Computed values

gas-phase reaction SiF3(NEtMe) → SiF2(NEtMe) + F by a collision-limit estimate on ωB97M(2)//PBE0-D3(BJ) (remark: not checked against measurements) -> log10 of an upper bound on the high-pressure rate constant in s⁻¹ at 200 °C -56.8, log10 of an upper bound on the high-pressure rate constant in s⁻¹ at 300 °C -43.8, log10 of an upper bound on the high-pressure rate constant in s⁻¹ at 400 °C -34.7
the gas-phase reaction ZrMe4 → ZrMe3 + Me by a collision-limit estimate on CCSD(T)//PBE0-D3(BJ) (remark: not checked against measurements) -> log10 of an upper bound on the high-pressure rate constant in s⁻¹ at 200 °C -16.1, log10 of an upper bound on the high-pressure rate constant in s⁻¹ at 300 °C -10.1, log10 of an upper bound on the high-pressure rate constant in s⁻¹ at 400 °C -5.8